| compound | space group | system | functional | remark | (-1/-2) level relative to the valence band maximum [eV] | (-1/-2) level's depth below the conduction band minimum [eV] |
|---|---|---|---|---|---|---|
| bixbyite In₂O₃ | No. 206 | potassium incorporated on the indium sublattice (K_In), on the 8a site with 6 O neighbours at a mean 2.18 Å | DD-RSH-CAM | the host's gap may be too wide | 2.25 | 1.42 |